* KTaO₃ (space group Cmmm): SevenNet-0+D3(BJ) (machine-learned potential) bulk modulus 131 GPa; vs measured: KTaO3 (cubic perovskite, Pm-3m): bulk modulus = 235 GPa (adiabatic)
* Co5Ge2Si3 (space group P2/m): PBEsol magnetic moment per atom 0.2 μ_B/atom
* CsCuCoS₂ (space group I-4m2), [001] axis strained uniaxially by +4.5%: optB86b-vdW density of states N(E) averaged over approximately E_F ± 0.2 eV 0.847 states/eV per atom, spin polarisation near the Fermi level -52.18 %, largest on-site spin moment 1.887 Bohr magnetons
* CdSn₃S₃Te (space group R3m): HSE06 theoretical smallest valence-to-conduction band gap at the same k-point 1.945 eV